- amorphous InGaZnO4, Zn atom (bonded to 4 O; 1.99 Å from the defect) at an O vacancy (charge +2; the missing O was bonded to 2 In and 1 Zn; nearest metals Zn at 2.0 Å, In at 2.1 Å, In at 2.3 Å, Zn at 2.7 Å and Zn at 3.1 Å): LAK on r²SCAN geometries (remark: such values missed their lab check; a learned potential made the glass) quadrupole coupling C_Q of ⁶⁷Zn 25.6 MHz
- Si3N4 (#176), β-Si3N4 prototype, stretched along [2-1-10] with all other strains free to relax: r²SCAN (remark: not checked against measurements) engineering tensile strain at the peak stress 21.6 %
- Si-CH3-terminated amorphous SiO2 (4.1 groups per nm²), reaction SiMe3(NMe2) → SiMe3* + NMe2* (opening one of the surface's Si-O bonds; SiMe3(NMe2) = (dimethylamino)trimethylsilane), at a gas pressure of 10 Pa, in a 1.45 nm² simulation cell: transition-state theory on optB88-vdW//r²SCAN+rVV10 (remark: r2SCAN+rVV10 missed its lab check on sticking probabilities; a higher saddle may lie on the way; an unconfirmed saddle; may include the release of crowding strain; one patch of a glass that a learned potential made; the product can fall back, so it assumes a further step that takes 1 s; the slab may have a lower form; with estimated vibrations) log10 of the net rate per site in s⁻¹, ignoring competing reactions (150 °C) -23.9, log10 of the net rate per site in s⁻¹, ignoring competing reactions (250 °C) -22.2, log10 of the net rate per site in s⁻¹, ignoring competing reactions (350 °C) -21.1, log10 of the net rate per site in s⁻¹, ignoring competing reactions (450 °C) -20.2
- one N atom replacing one O atom in amorphous In-Ga-Zn oxide (In:Ga:Zn atomic ratio 5:1:6), on a fourfold-coordinated O site with In neighbors at 1.99, 2.19, 2.20 and 2.24 Å in the defect-free host: HISS (remark: a learned potential made the glass; not checked against measurements, and a related check on crystals missed; a single hole may be bound too weakly; one site in one model) transition level below conduction band (+1/0) 0.98 eV, transition level below conduction band (0/-1) 1.86 eV, transition level above valence band (+1/0) 1.97 eV, transition level above valence band (0/-1) 1.08 eV
- otherwise H-covered Si(001)-2×1, reaction SiCl2(g) → SiCl2* (addition to dangling bonds; the Si atom bridges the two sites) at the two atoms of one dimer (bare Si and bare Si), 2.36 nm² cell: r²SCAN+rVV10 (remark: not checked against measurements) reaction energy (from the separated reactants to the product) -2.84 eV
- gaseous FeF(CO)4, name: tetracarbonylfluoroiron: ωB97X-D3(BJ) zero-point energy 0.950 eV
- clean Ru(0001), bis(cyclopentadienyl)ruthenium adsorbed on a full inhibitor layer of acetylacetone (enol) (bound by Hacac → C5H7O2* + ½ H2; 2.5 per nm²), supercell area of 1.57 nm²: r²SCAN+rVV10 (remark: not checked against measurements) molecular adsorption energy (negative if bound) -0.82 eV
- baddeleyite-type HfO2, niobium at the hafnium position (Nb_Hf), defect charge of +1: r²SCAN Bader charge of Hf (mean over 3 atoms 3.4 Å from the defect's centre) 2.65 e, Bader charge of Hf (mean over 2 atoms 3.5 Å from the defect's centre) 2.65 e, Bader charge of Hf (one atom 3.6 Å from the defect's centre) 2.65 e, Bader charge of O (one atom 3.6 Å from the defect's centre) -1.29 e, Bader charge of Hf (one atom 3.9 Å from the defect's centre) 2.66 e, Bader charge of O (one atom 4.4 Å from the defect's centre) -1.35 e
- surface reaction cyclo[C(CH)CHCHCHCHCH](ads) → cyclo[C(C)CHCHCHCHCH](ads) + H(ads) on Mo(110): RPBE//rev-vdW-DF2 activation barrier from the adsorbed reactant 0.61 eV
- Al2O3, PKA on the O sublattice, corundum-type, single 42.8 eV recoil event in a cell of 190 atoms at 0 K, primary knock-on atom bonded to 4 Al, launched ~3° off [11-20] and 24° off the vector to a bonded neighbour, aimed to miss the O atom 4.8 Å ahead by 0.2 Å: r²SCAN molecular dynamics distance of the struck atom from its site (at 2.51 fs) 0.56 Å, distance of the struck atom from its site (at 4.18 fs) 0.89 Å, distance of the struck atom from its site (at 5.55 fs) 1.09 Å, distance of the struck atom from its site (at 8.64 fs) 1.43 Å, distance of the struck atom from its site (at 12.67 fs) 1.86 Å, distance of the struck atom from its site (at 18.28 fs) 2.41 Å